Computed values

formula	symmetry	system	method	bulk modulus B [GPa]
orthorhombic UO3	Pnma, orthorhombic	spin-paired calculation	r²SCAN	69
rhombohedral Au7La2Sb3	R32, rhombohedral	-	r²SCAN	87
rhombohedral NpCm2O5	R-3m, rhombohedral	-	r²SCAN	156
CsCl-type ZnZr	-	-	GGA-PBE	108
trigonal V2CH	P-3m1, trigonal	-	r²SCAN	243
cubic AgMgGe	F-43m, cubic	spin-paired calculation	GGA-PBE	60
cubic TaAlPb2O6	Fm-3m, cubic	-	r²SCAN	192
rhombohedral MnMgS2	R-3m, rhombohedral	-	r²SCAN	81